Calculated properties

Calculations on a pair of substitutional zinc (replacing copper) and interstitial carbon atoms in Cu in Fm-3m, #225 (periodic simulation cell of 108 sites) with r²SCAN yield a Zn–C distance in the lowest-energy configuration found of 4.02 Å.

Calculations on gaseous ZnMe(OCH2CF3)⁺ (doublet, cation of: methyl(2,2,2-trifluoroethoxo)zinc) with ωB97X-D3(BJ) yield a center-to-ligand Zn-C separation of 1.919 Å, a Zn–O distance of 2.037 Å and a C–Zn–O angle of 169 degrees.